DFT results

At the DFT-PBEsol level, the (11-20) GeSi4C surface [#156] (5.4 Å thick film) shows a DOS within ~0.2 eV of EF of 0.205 states/eV per atom.
According to DFT-PBEsol, the (010) marcasite-type copper diselenide surface (12.2 Å thick film) has a DOS within ~0.2 eV of EF of 0.532 states/eV per atom.
According to DFT-r2SCAN, the (010) HfTaNbC3 surface [#44] (9.0 Å thick film) has a DOS within ~0.2 eV of EF of 0.218 states/eV per atom.
According to PBE+D3(BJ), TiPtSTe3 [#6] (remark: doubtful) has a DOS within ~0.2 eV of EF of 0.207 states/eV per atom.
According to DFT-PBE, the (010) gallium-I surface (11.6 Å thick film) (remark: doubtful) has a DOS within ~0.2 eV of EF of 0.566 states/eV per atom.
At the DFT-PBE level, B1 hafnium nitride shows a DOS within ~0.2 eV of EF of 0.303 states/eV per atom and an average electron speed at the Fermi level of 10.88 10⁵ m/s.
At the optB88-vdW level, CsCl-type rhodium aluminide shows a DOS within ~0.2 eV of EF of 0.296 states/eV per atom.
At the PBE+D3(BJ) level, the (0001) hcp copper surface (6.4 Å thick film) shows a DOS within ~0.2 eV of EF of 0.345 states/eV per atom.
According to PBE+rVV10L, a (110)-cut slab of TiN (titanium nitride) (approx. thickness 8 Å, Ta instead of the outermost Ti) has a DOS within ~0.2 eV of EF of 0.579 states/eV per atom.
At the DFT-PBE level, the (11-20) CoAg surface [#187] (8.1 Å thick film) shows a DOS within ~0.2 eV of EF of 1.119 states/eV per atom, a spin polarisation near the Fermi level of -64.27 % and a largest on-site spin moment of 1.837 Bohr magnetons.
At the DFT-PBEsol level, a (111)-cut slab of CaCd3 (approx. thickness 13 Å, Bi instead of the outermost Ca) (remark: doubtful) shows a DOS within ~0.2 eV of EF of 0.541 states/eV per atom.
According to DFT (LDA), the (110) Li2ZnGe surface [#216] (10.8 Å thick film) has a DOS within ~0.2 eV of EF of 0.144 states/eV per atom.